First-principles data

According to r2SCAN+rVV10, RbCu2OsCl8 [P-1] has a formation enthalpy of -0.99 eV per atom.
At the r2SCAN level, Ni9Ti2As [P4/mmm] shows a bare Drude plasma energy of 1.92 eV, a smallest eigenvalue of the unscreened plasma frequency tensor of 1.17 eV, a position of the lowest plasmon resonance of 15.74 eV, a −ε′/ε″ (633 nm) of 0.07, an α_s (opaque sample) of 37 % and a VLT (10 nm film) of 13 %.
According to r2SCAN, Ag6Ba5 [Cmmm] has an elastic constant C44 of 12.1 GPa, an elastic constant C55 of 14.7 GPa and an elastic constant C66 of 14.1 GPa.
At the r2SCAN level, Sn2Au2Sr [I4/mmm] shows a perceptual lightness L* of 80, a color coordinate a* of 8, a b* value of 16 and a chroma (C*_ab) of 18.
According to r2SCAN, GdErAg2S4 [Cmm2] has a hole eff. mass (c direction) of 0.70 m_e, a hole effective mass along a of 0.71 m_e and a m_h* (∥ b) of 0.74 m_e.
According to r2SCAN+rVV10 shifted to the HSE06 gap, C8H15NO6 [P1] has an E_onset (direct absorption, α = 1/μm) of 5.55 eV, a computed absorption onset relative to the band gap of 0.37 eV, an E_onset (direct absorption, α = 10/μm) of 6.45 eV, a direct absorption coefficient at 589 nm of 0.00 per μm and an ideal solar cell efficiency η (thickness L = 0.5 μm, direct absorption) of 0.0 %.
According to r2SCAN, Mg2PdAu2 [C2/m] has a DOS at the Fermi level (SOC included) of 0.25 per eV per atom.
At the r2SCAN level, Y4Mg3Pt [P4/mmm] shows a N(E_F) of 0.69 per eV per atom.
At the r2SCAN level, Au2Ag3Cu [P-1] shows a Cu-3d N(E_F) per eV per Cu atom of 0.094, an Ag-4d N(E_F) per eV per Ag atom of 0.043 and an Au-5d N(E_F) per eV per Au atom of 0.074.
At the r2SCAN + SOC level, Zn5Pd6Co [Immm] shows an orbital magnetic moment of cobalt with spins along the b axis of 0.107 Bohr magnetons and a local orbital moment on Co for spin quantisation along the c axis of 0.094 Bohr magnetons.
At the r2SCAN level, InCuSr [C2/m] shows an unsigned quadrupole coupling constant (QCC) of Cu of 32.2 MHz, a position of the highest-frequency peak in the copper NQR spectrum of 16.9 MHz, an EFG tensor eigenvalue V_zz for In of 9.72 ×10²¹ V/m², an EFG asymmetry parameter η at the In site of 0.81, an unsigned quadrupole coupling constant (QCC) of In of 182 MHz and a position of the highest-frequency peak in the indium NQR spectrum of 28.6 MHz.
According to r2SCAN, GaCu2Pd3 [Cmmm] has a Drude plasma energy ħΩ_p of 5.68 eV, an rms band velocity at the Fermi level of 8.05 ×10⁵ m/s, an electrical resistivity times electron MFP of 12.8 ×10⁻¹⁶ Ω m², a lowest plasma frequency ω_p of 4.80 eV, a maximum plasma frequency of 6.74 eV and a resistivity × MFP along the best axis of 9.49 ×10⁻¹⁶ Ω m².
At the r2SCAN level, AgZr4Hf [P4/mmm] shows an average net Bader charge per Hf atom of -0.39 e, an average net Bader charge per Zr atom of 0.39 e and an average net Bader charge per Ag atom of -1.16 e.
At the r2SCAN level, Y2Pd3Au4 [C2/m] shows an EFG tensor eigenvalue V_zz for Y of 2.07 ×10²¹ V/m² and an EFG asymmetry parameter η at the Y site of 0.45.
At the r2SCAN+rVV10 level, (NH4)2Nd2(CO3)(C2O4)3·2H2O [P-1] shows a m_h* along [01−1] of 1.7 m_e and a hole eff. mass (21° from [1−10]) of 9.2 m_e.
At the r2SCAN level, ZnAu7Sr2 [P-4m2] shows a volume of 22.2 Å3/atom.